Calculated properties

compound	symmetry	case	functional	result
In2PBi	I-42d	neutral In vacancy, 32-atom cell	HSE06	calculated E_gap (HOMO-LUMO) 0.000 eV
Sc2InN3	Pmmn	(010) surface, 9.1 Å film	LDA	electron affinity χ 3.3 eV
ScCoBN	P4/nmm, tetragonal	neutral antisite Co on the Sc sublattice, 32-atom cell	PBEsol+DMFT	largest persistent d-electron local moment in the paramagnet 1.912 Bohr magnetons; highest instantaneous on-site magnetic moment of the d electrons 2.027 Bohr magnetons
Fe3Al2B2	Cmmm, orthorhombic	(100)-oriented surface, 4.3 Å film	PBEsol+DMFT	largest persistent d-electron local moment in the paramagnet 2.498 Bohr magnetons; highest instantaneous on-site magnetic moment of the d electrons 2.688 Bohr magnetons
CoNiAs	F-43m	-	HSE12	density of electronic states g(E) within roughly 0.4 eV on either side of the Fermi level 0.341 states/eV per atom
Pb2CdS2Se	P1, triclinic	-	GAM	average electron effective mass 0.28 m_e
rock-salt zirconium(III) nitride	-	H substitutional on N, 1 in 16	PBEsol	substitution energy 2.7 eV
BaAuZnIn	R3m, rhombohedral	(11-20)-oriented surface, 11.4 Å film	r2SCAN+SOC	vacuum work function 3.1 eV
VSnS2Se2	P-3m1	Al substituting for Sn, 1 in 4	r2SCAN+D3(BJ)	cell length a 3.521 Å; lattice constant c 11.55 Å; average distance from the impurity site to the 6 nearest atoms 2.422 Å; volume change per atom -5.246 %
wurtzite MgSe	P63mc	neutral Mg vacancy, 36-atom cell	r2SCAN	total spin magnetic moment of the cell 2 Bohr magnetons; largest atomic spin magnetic moment 0.259 Bohr magnetons
Ti2RhSi2	P4/mbm, tetragonal	(100)-oriented surface, 12.2 Å film	vdW-DF3-opt1	vacuum work function 4.3 eV
PdIn2	Fm-3m	(111) surface, 11.0 Å film	MACE-MPA-0 (machine-learned potential)	surface energy per unit area 0.6 J m⁻²
LaPd4Sn6	I-42m, tetragonal	-	r2SCAN	formation energy from the elements -0.5 eV/atom
SrBaCdPbTe4	P-1	-	PBEsol	average volume per atom 35 A^3/atom
SnGe5	P-4m2, tetragonal	Al substitutional on Ge (site 3 of 6), 1 in 20	r2SCAN	density of electronic states g(E) within roughly 0.4 eV on either side of the Fermi level 0.146 states/eV per atom
Ag4Cu3Al	R3m, rhombohedral	(11-20)-oriented surface, 7.0 Å film	HSE06	calculated E_gap 0.0 eV